Simulation summary

Compound  Case  Method  Remark  Result
bcc Mo(110) / D513 Cu2Al3(11-20) junction  bottom layer named first, 11:2 surface-cell coincidence, residual strain ≤ 2.3%, close-packed rows at 9° to those of the preceding crystal  LAK + Landauer transport  the same calculation in r2SCAN missed its lab check on sharp joins of pure metals; an idealized interface; a lower structure may exist  resistance–area product (RA) 2.35 fΩ m²; electron reflection coefficient R (mean), bottom Mo side incidence 76.6 %; mean electron reflection probability for incidence from the upper Cu2Al3 51.7 %; G/A (Landauer) 0.2730 ×10¹⁵ S/m²
7 atomic layers of Ti-terminated rocksalt TiN(111) between CsCl-type RhAl(110) leads  written from the bottom layer up, lattice-matched with 6:10:6 surface cells, strains up to 1.7%, close-packed rows misoriented by 19° at the lower interface and 19° at the upper  PBEsol + Landauer transport  the same calculation in r2SCAN missed its lab check on sharp joins of pure metals; an idealized interface  resistance–area product (RA) 7.49 fΩ m²; average probability of electron reflection 75.6 %; G/A (Landauer) 0.1010 ×10¹⁵ S/m²
asymmetric 61.9° grain boundary (1 -5 5)/(-7 -1 1) (Σ17) in L12 Zr3Al  -  r2SCAN + Landauer transport  this method missed its lab check on pure metals' clean boundaries; may depend on the cell's size; a form of nearly equal energy has another resistance; may not be converged  resistance–area product (RA) 3.14 fΩ m²; mean electron reflection probability for incidence from the (1 -5 5) grain 61.7 %; mean electron reflection probability for incidence from the (-7 -1 1) grain 61.9 %; G/A (Landauer) 0.1969 ×10¹⁵ S/m²
(55-1)/(117) asymmetric tilt interface between two fcc Ir grains in the Σ3 misorientation about [1-10]  -  PBEsol + Landauer transport  the same calculation in r2SCAN missed its lab check  resistance–area product (RA) 0.430 fΩ m²; mean electron reflection probability for incidence from the (55-1) grain 46.3 %; mean electron reflection probability for incidence from the (117) grain 46.9 %; G/A (Landauer) 1.082 ×10¹⁵ S/m²
Σ3 (110)/(114)[1-10] asymmetric tilt grain boundary in rock-salt TaC  -  LAK + Landauer transport  the same calculation in r2SCAN missed its lab check on pure metals' clean boundaries  resistance–area product (RA) 1.64 fΩ m²; mean electron reflection probability for incidence from the (110) grain 64.1 %; mean electron reflection probability for incidence from the (114) grain 62.7 %; G/A (Landauer) 0.3876 ×10¹⁵ S/m²
(0001) twin boundary of TaN with the WC structure  -  LAK + Landauer transport  the same calculation in r2SCAN missed its lab check on pure metals' clean boundaries; sensitive to the cell, as the crystal has few channels; may not be converged  resistance–area product (RA) 134 fΩ m²; average probability of electron reflection 70.8 %; G/A (Landauer) 0.005263 ×10¹⁵ S/m²
fcc-Rh(111)/F/fcc-Rh(111) with an interfacial F areal density of 12.4 nm⁻²  listed bottom first, close-packed rows parallel across the junction, the two leads twinned  LAK + Landauer transport  the same calculation in r2SCAN missed its lab check on sharp joins of pure metals; an idealized interface  resistance–area product (RA) 1.09 fΩ m²; average probability of electron reflection 70.7 %; G/A (Landauer) 0.6489 ×10¹⁵ S/m²
the bcc W(110) / 12.3 Si atoms per nm² / bcc W(110) junction  listed from the bottom up, close-packed rows parallel  r2SCAN + Landauer transport  this method missed its lab check on sharp joins of pure metals; an idealized interface  resistance–area product (RA) 1.76 fΩ m²; average probability of electron reflection 58.5 %; G/A (Landauer) 0.3323 ×10¹⁵ S/m²
(201)/[010] STGB in C11b MoSi2  -  LAK + Landauer transport  the same calculation in r2SCAN missed its lab check on pure metals' clean boundaries; sensitive to the cell, as the crystal has few channels  resistance–area product (RA) 11.9 fΩ m²; average probability of electron reflection 55.9 %; G/A (Landauer) 0.04689 ×10¹⁵ S/m²
the Σ31 (651)[-111] symmetric tilt grain boundary in bcc Nb  -  PBEsol + Landauer transport  the same calculation in r2SCAN missed its lab check; may depend on the cell's size  resistance–area product (RA) 0.466 fΩ m²; average probability of electron reflection 46.8 %; G/A (Landauer) 1.005 ×10¹⁵ S/m²
the Σ9 (110)/(-7-78)[1-10] asymmetric tilt grain boundary in bcc Mo  -  r2SCAN + Landauer transport  this method missed its lab check; may not be converged  resistance–area product (RA) 1.02 fΩ m²; mean electron reflection probability for incidence from the (110) grain 53.7 %; mean electron reflection probability for incidence from the (-7-78) grain 55.6 %; G/A (Landauer) 0.5362 ×10¹⁵ S/m²
(50-52) twin boundary of MoP with the WC structure  -  LAK + Landauer transport  the same calculation in r2SCAN missed its lab check on pure metals' clean boundaries; a lower structure may exist; may depend on the cell's size  resistance–area product (RA) 3.00 fΩ m²; average probability of electron reflection 64.6 %; G/A (Landauer) 0.2153 ×10¹⁵ S/m²